First-principles data

Calculations on a half-Heusler HoNiSb(110)/monoclinic ZrS3(001) stack with r2SCAN+rVV10 with HSE06 band edges (remark: 4f levels left out) yield a valence band discontinuity ΔE_v (positive if higher in HoNiSb) of 1.44 eV and a conduction band discontinuity ΔE_c (positive if higher in HoNiSb) of -0.115 eV.
Calculations on F-43m ScPdSb(110) on R-3c LaAlO3(10-14) with r2SCAN+rVV10 with HSE06 band edges yield a valence band discontinuity ΔE_v (positive if higher in ScPdSb) of 4.38 eV and a conduction band discontinuity ΔE_c (positive if higher in ScPdSb) of -0.465 eV.
With r2SCAN+rVV10 with HSE06 band edges, we obtain for P-4m2 Ga2AsP(100) [zincblende (110)] on I-42d CuGaSe2(110) a valence band discontinuity ΔE_v (positive if higher in Ga2AsP) of 0.159 eV and a conduction band discontinuity ΔE_c (positive if higher in Ga2AsP) of 0.555 eV.
Calculations on Fm-3m SnTe(100) on P3221 SiO2(01-11) with r2SCAN+rVV10 with HSE06 band edges yield a valence band discontinuity ΔE_v (positive if higher in SnTe) of 4.50 eV and a conduction band discontinuity ΔE_c (positive if higher in SnTe) of -3.11 eV.
Calculations on a cubic BaS(100)/trigonal CaMg2Sb2(10-11) stack, lattice match 2 with r2SCAN+rVV10 with HSE06 band edges yield a valence band discontinuity ΔE_v (positive if higher in BaS) of -2.10 eV and a conduction band discontinuity ΔE_c (positive if higher in BaS) of -0.207 eV.
With r2SCAN+rVV10 with HSE06 band edges, we obtain for a cubic NaCl(100)/tetragonal La2O2Te(102) stack a valence band discontinuity ΔE_v (positive if higher in NaCl) of -3.69 eV and a conduction band discontinuity ΔE_c (positive if higher in NaCl) of 0.375 eV.
With r2SCAN+rVV10 with HSE06 band edges, we obtain for a cubic Ge(110)/orthorhombic Pb2OClF(010) stack, lattice match 2 a valence band discontinuity ΔE_v (positive if higher in Ge) of 2.33 eV and a conduction band discontinuity ΔE_c (positive if higher in Ge) of -0.333 eV.
With r2SCAN+rVV10 with HSE06 band edges, we obtain for a tetragonal InGaP2(100) [zincblende (110)]/cubic ZnGa2O4(110) stack, lattice match 2 a valence band discontinuity ΔE_v (positive if higher in InGaP2) of 2.57 eV and a conduction band discontinuity ΔE_c (positive if higher in InGaP2) of -0.0689 eV.
With r2SCAN+rVV10 with HSE06 band edges, we obtain for an orthorhombic Bi2O2S(110)/tetragonal AlInP2(001) [zincblende (100)] stack a valence band discontinuity ΔE_v (positive if higher in Bi2O2S) of -0.527 eV and a conduction band discontinuity ΔE_c (positive if higher in Bi2O2S) of -1.38 eV.
With r2SCAN+rVV10 with HSE06 band edges, we obtain for I4/mmm Nd2O2Te(101) on Pmn21 Cu2MgSiSe4(010) (remark: 4f levels left out) a valence band discontinuity ΔE_v (positive if higher in Nd2O2Te) of 1.69 eV and a conduction band discontinuity ΔE_c (positive if higher in Nd2O2Te) of 1.74 eV.
With r2SCAN+rVV10 with HSE06 band edges, we obtain for an orthorhombic AgCuS(010)/cubic InP(110) stack a valence band discontinuity ΔE_v (positive if higher in AgCuS) of 0.613 eV and a conduction band discontinuity ΔE_c (positive if higher in AgCuS) of 0.360 eV.
With r2SCAN+rVV10 with HSE06 band edges, we obtain for a PbFCl-type BaHCl(001)/zinc-blende ZnTe(100) stack a valence band discontinuity ΔE_v (positive if higher in BaHCl) of -1.78 eV and a conduction band discontinuity ΔE_c (positive if higher in BaHCl) of 0.624 eV.
With r2SCAN+rVV10 with HSE06 band edges, we obtain for an orthorhombic GeS(100)/tetragonal BiOI(001) stack a valence band discontinuity ΔE_v (positive if higher in GeS) of 1.82 eV and a conduction band discontinuity ΔE_c (positive if higher in GeS) of 1.50 eV.
Calculations on an orthorhombic PtO2(010)/cubic BN(110) stack with r2SCAN+rVV10 with HSE06 band edges yield a valence band discontinuity ΔE_v (positive if higher in PtO2) of 0.391 eV and a conduction band discontinuity ΔE_c (positive if higher in PtO2) of -3.29 eV.
With r2SCAN+rVV10 with HSE06 band edges, we obtain for a cubic Sc2O3(100)/orthorhombic Si2CN4(100) stack a valence band discontinuity ΔE_v (positive if higher in Sc2O3) of -0.914 eV and a conduction band discontinuity ΔE_c (positive if higher in Sc2O3) of -0.997 eV.
Calculations on a tetragonal MgF2(101)/hexagonal WSe2(0001) stack with r2SCAN+rVV10 with HSE06 band edges yield a valence band discontinuity ΔE_v (positive if higher in MgF2) of -5.31 eV and a conduction band discontinuity ΔE_c (positive if higher in MgF2) of 2.91 eV.